Calculated properties

When a 4-atom Au cluster on TiN(111), with a full layer of NH in the places of the next N (lowest heaped or upright form) is calculated with r2SCAN+rVV10 (remark: an idealized termination), the d<sub>min</sub>(Au-Au) in the cluster is 2.53 Å, the shortest distance to a surface N atom is 2.09 Å, the net Bader charge of the cluster is -0.26 e, the μ<sub>spin</sub>(cluster), Hirshfeld is 0.0 μB and the adhesion energy from a single-point free-cluster reference at the supported geometry (positive if bound) is 2.52 eV.

We ran r2SCAN+rVV10 on a 2-atom Au cluster on bare TaC(100) (lowest flat-lying form) and found that its d<sub>min</sub>(Au-Au) in the cluster is 2.79 Å, its shortest distance to a surface C atom is 2.59 Å, its net Bader charge of the cluster is -0.93 e, its μ<sub>spin</sub>(cluster), Hirshfeld is 0.0 μB and its adhesion energy from a single-point free-cluster reference at the supported geometry (positive if bound) is 3.98 eV.

We ran r2SCAN+rVV10 on a cluster of 6 Au atoms on adsorbate-free Si(100) in the p(2×2) buckled-dimer reconstruction (lowest flat-lying form) and found that its d<sub>min</sub>(Au-Au) in the cluster is 2.71 Å, its shortest distance to a surface Si atom is 2.33 Å, its net Bader charge of the cluster is -2.54 e, its μ<sub>spin</sub>(cluster), Hirshfeld is 0.0 μB and its adhesion energy from a single-point free-cluster reference at the supported geometry (positive if bound) is 12.27 eV.

We ran r2SCAN+rVV10 on a 2-atom Au cluster on Ru(0001), with a full layer of H in fcc hollows (lowest heaped or upright form) and found that its d<sub>min</sub>(Au-Au) in the cluster is 2.49 Å, its shortest distance to a surface H atom is 2.08 Å, its net Bader charge of the cluster is -0.19 e, its μ<sub>spin</sub>(cluster), Hirshfeld is 0.0 μB and its adhesion energy from a single-point free-cluster reference at the supported geometry (positive if bound) is 2.13 eV.

When 3-atom gold cluster on the (100) surface of copper (lowest flat-lying form) is calculated with r2SCAN+rVV10, the d<sub>min</sub>(Au-Au) in the cluster is 2.69 Å, the shortest distance to a surface Cu atom is 2.52 Å, the net Bader charge of the cluster is -0.94 e, the μ<sub>spin</sub>(cluster), Hirshfeld is 0.0 μB and the adhesion energy from a single-point free-cluster reference at the supported geometry (positive if bound) is 8.05 eV.

We ran DFT (PBEsol) on Au_4 on clean distorted-cubic TaN(100) (lowest flat-lying form) (remark: a soft, vacancy-free slab, unlike the real crystal) and found that its d<sub>min</sub>(Au-Au) in the cluster is 2.83 Å, its shortest distance to a surface N atom is 2.62 Å, its net Bader charge of the cluster is -1.64 e, its μ<sub>spin</sub>(cluster), Hirshfeld is 0.0 μB and its adhesion energy from a single-point free-cluster reference at the supported geometry (positive if bound) is 6.85 eV.

We ran r2SCAN+rVV10 on a cluster of 3 Au atoms on adsorbate-free Ge(100) in the p(2×2) buckled-dimer reconstruction (lowest flat-lying form) (remark: may include a change of the surface itself) and found that its d<sub>min</sub>(Au-Au) in the cluster is 2.69 Å, its shortest distance to a surface Ge atom is 2.39 Å, its net Bader charge of the cluster is -0.77 e, its μ<sub>spin</sub>(cluster), Hirshfeld is 0.0 μB and its adhesion energy from a single-point free-cluster reference at the supported geometry (positive if bound) is 6.16 eV.